Y3Mg2RhIr2In [Amm2] by r2SCAN -> V_zz at the Ir nucleus 18.9 ×10²¹ V/m², asymmetry parameter η of the Ir EFG tensor 0.66, Ir quadrupolar coupling magnitude 372 MHz, highest-frequency Ir NQR line 199 MHz
BaF [I-43m] by r2SCAN -> V_zz at the Ba nucleus -18.7 ×10²¹ V/m², asymmetry parameter η of the Ba EFG tensor 0.07, Ba quadrupolar coupling magnitude 107 MHz, highest-frequency Ba NQR line 53.5 MHz, V_zz at the F nucleus -0.69 ×10²¹ V/m², asymmetry parameter η of the F EFG tensor 0.09
interface of In0.75Ga0.25As0.375Sb0.625 with Al0.9375Ga0.0625Sb grown on GaSb(110) by HSE06 + spin-orbit coupling -> calculated energy gap of the first layer 0.147 eV
MoPd2Au2 [P-3m1] by r2SCAN -> V_zz at the Mo nucleus 0.59 ×10²¹ V/m², Mo quadrupolar coupling magnitude 0.314 MHz, highest-frequency Mo NQR line 0.094 MHz
BaMg2Bi2 (10-11) (P-3m1)/Ca3PN (100) (Pm-3m) interface by r2SCAN+rVV10 with HSE06 band edges (remark: this method missed its lab check) -> barrier height for holes going from the film to the substrate 0.39 eV
Ba3SrZn2 [P4mm] by r2SCAN+rVV10 -> V_zz at the Sr nucleus 1.84 ×10²¹ V/m², asymmetry parameter η of the Sr EFG tensor 0.00, Sr quadrupolar coupling magnitude 13.5 MHz, highest-frequency Sr NQR line 2.26 MHz
Ca5In2Sb [I4/mcm] by r2SCAN -> V_zz at the In nucleus 6.07 ×10²¹ V/m², asymmetry parameter η of the In EFG tensor 0.15, In quadrupolar coupling magnitude 113 MHz, highest-frequency In NQR line 18.9 MHz, V_zz at the Sb nucleus -3.04 ×10²¹ V/m², asymmetry parameter η of the Sb EFG tensor 0.00
FeIr4Ga3 [P4/mmm] by r2SCAN + spin-orbit coupling -> orbital moment of Fe for c-axis magnetisation -0.004 μ_B, orbital moment of Ir for c-axis magnetisation 0.039 μ_B, m_orb(Fe) for M ∥ [110] 0.067 μ_B, m_orb(Ir) for M ∥ [110] 0.028 μ_B
Nb2Ni9Pd [P4/mmm] by r2SCAN + spin-orbit coupling -> anisotropy constant K 0.14 MJ/m³, E_MAE 0.12 meV per magnetic atom
SiP2O7 [P63/m], substitutional niobium impurity at the silicon site (Nb_Si) by r2SCAN with HSE06 band edges (remark: further charges may be stable) -> (+/0) defect level above the top of the valence band 4.11 eV, (+/0) defect level below the bottom of the conduction band 4.08 eV
CoPtSb6 [C2/m] by r2SCAN+rVV10 -> V_zz at the Pt nucleus -3.57 ×10²¹ V/m², asymmetry parameter η of the Pt EFG tensor 0.53
Tl2BaIrO6 [Pmn21] by r2SCAN -> spin contribution to the total magnetic moment with SOC 0.97 μB per formula unit
Sc6FeIr5 [Immm] by r2SCAN -> net magnetization 0.00 Bohr magnetons per atom
Ti3MnCo2 [P4/mmm] by r2SCAN + spin-orbit coupling -> anisotropy constant K -0.011 MJ/m³, E_MAE -0.0027 meV per magnetic atom
amorphous BNbO4/Si stack by r2SCAN (remark: a learned potential made the glass; this method failed its lab check) -> volumetric mass density of the gate dielectric 2.936 g/cm^3, high-frequency dielectric constant of the insulator 3.116
C14 TiMn2 by PBE -> Ti spin magnetic moment m_s 0.00 μ_B, Mn spin magnetic moment m_s 0.00 μ_B